Computed values

Crystal  System  Method  Remark  Result
amorphous 2:1:3 indium-gallium-zinc oxide  Zn atom (with a share of the trapped electrons; neighbours O at 1.94 and 2.10 Å; nearest metal Zn at 2.59 Å; 2.65 Å from the defect) at interstitial H (charge -1; as a hydroxyl; nearest metals Zn at 2.5 Å, Zn at 2.6 Å, In at 2.7 Å, In at 2.9 Å and Zn at 2.9 Å)  LAK ΔSCF on r2SCAN geometries  not checked against measurements; a learned potential made the glass; it may ionize in a larger cell; metals trap two of the electrons, and in HSE06 such forms are almost never as stable as charge +1; without the cell's charged background, about 0.2 eV higher per unit of positive charge  core-electron binding energy shift ΔCEBE of Zn 2p from the Zn mean in the defect-free film -0.21 eV
amorphous In-Ga-Zn oxide (In:Ga:Zn = 2:2:1)  Zn atom (neighbours O at 1.89 and 1.97 Å; H at 1.59 Å; nearest metal Ga at 3.01 Å; 1.59 Å from the defect) at interstitial H (charge -1; as H on metal; nearest metals Zn at 1.6 Å, In at 2.3 Å, In at 2.6 Å, Ga at 3.4 Å and In at 3.6 Å)  LAK ΔSCF on r2SCAN geometries  not checked against measurements; a learned potential made the glass; usually not the lowest form at this charge; without the cell's charged background, about 0.2 eV higher per unit of positive charge  core-electron binding energy shift ΔCEBE of Zn 2p from the Zn mean in the defect-free film 0.68 eV
a-InZnO (In:Zn = 1:3)  Zn atom (neighbours O at 1.96, 1.98, 2.02 and 2.03 Å; nearest metal Zn at 2.67 Å; 3.21 Å from the defect) at interstitial H (charge +1; as a hydroxyl; nearest metals Zn at 2.5 Å, Zn at 2.5 Å, Zn at 2.6 Å, Zn at 2.6 Å and Zn at 2.6 Å)  HSE06 ΔSCF on r2SCAN geometries  not checked against measurements; a learned potential made the glass; includes a lasting rearrangement of the glass; without the cell's charged background, about 0.2 eV higher per unit of positive charge  core-electron binding energy shift ΔCEBE of Zn 2p from the Zn mean in the defect-free film -0.15 eV
amorphous In-Ga-Zn oxide (In:Ga:Zn = 1:3:2)  Zn atom (neighbours O at 2.00, 2.05, 2.06, 2.10 and 2.12 Å; nearest metal Ga at 2.96 Å), defect-free, quenched sample 4  HSE06 ΔSCF on r2SCAN geometries  not checked against measurements; a learned potential made the glass  core-electron binding energy shift ΔCEBE of Zn 2p from the Zn mean in the defect-free film -0.21 eV
a-GaZnO (Ga:Zn = 1:5)  Zn atom (with a share of the trapped electrons; neighbours O at 1.91, 2.05 and 2.37 Å; nearest metal Zn at 2.50 Å; 2.4 Å from the defect) at interstitial H (charge -1; as a hydroxyl; nearest metals Zn at 2.3 Å, Zn at 2.4 Å, Ga at 2.5 Å, Zn at 2.5 Å and Zn at 2.6 Å)  LAK ΔSCF on r2SCAN geometries  not checked against measurements; a learned potential made the glass; it may ionize in a larger cell; metals trap two of the electrons, and in HSE06 such forms are almost never as stable as charge +1; includes a lasting rearrangement of the glass; without the cell's charged background, about 0.2 eV higher per unit of positive charge  core-electron binding energy shift ΔCEBE of Zn 2p from the Zn mean in the defect-free film -0.20 eV
amorphous HfO$_2$ on an amorphous In$_3$GaZn$_2$O$_8$ substrate  Zn atom (bonded to 3 O at 1.91 to 2.01 Å and 1 N at 2.07 Å; bonded to the added N; 1.4 Å into the amorphous In3GaZn2O8 from the interface) at N on O's site with added H (charge 0; 2.4 Å into the amorphous In3GaZn2O8 from the interface) in a stack  PBEsol ΔSCF on HSE06 geometries  atoms' shifts narrowly missed their lab check; one small model of the interface; a lower structure may be missing  Zn 2p binding energy shift relative to the average inside the defect-free amorphous In$_3$GaZn$_2$O$_8$ -0.03 eV; Zn 2p initial-state shift with respect to the average binding energy in the interior of the amorphous In$_3$GaZn$_2$O$_8$ without the defect 0.20 eV; final-state contribution to the Zn 2p core-level shift relative to the mean line inside defect-free amorphous In$_3$GaZn$_2$O$_8$ -0.23 eV
amorphous InGaZnO4 (cooled at 270 K/ps)  Zn atom (with a share of the trapped electrons; neighbours O at 1.97, 2.26, 2.29 and 2.47 Å; nearest metal In at 2.60 Å; 1.82 Å from the defect) at an O vacancy (charge 0; the missing O was bonded to 2 In, 1 Ga and 1 Zn; nearest metals Zn at 1.8 Å, In at 1.9 Å, In at 2.7 Å, Ga at 3.3 Å and Ga at 3.5 Å)  r2SCAN ΔSCF  not checked against measurements; a learned potential made the glass; includes a lasting rearrangement of the glass  core-electron binding energy shift ΔCEBE of Zn 2p from the Zn mean in the defect-free film 0.26 eV
amorphous Ga-Zn oxide (Ga:Zn = 1:2)  Zn atom (neighbours O at 1.91, 1.92, 1.98 and 2.31 Å; nearest metal Ga at 2.78 Å; 2.52 Å from the defect) at an O vacancy (charge +2; the missing O was bonded to 1 Ga and 2 Zn; nearest metals Zn at 2.5 Å, Zn at 2.5 Å, Ga at 2.9 Å, Ga at 3.1 Å and Ga at 3.4 Å)  HSE06 ΔSCF on r2SCAN geometries  not checked against measurements; a learned potential made the glass; includes a lasting rearrangement of the glass; without the cell's charged background, about 0.2 eV higher per unit of positive charge  core-electron binding energy shift ΔCEBE of Zn 2p from the Zn mean in the defect-free film 0.59 eV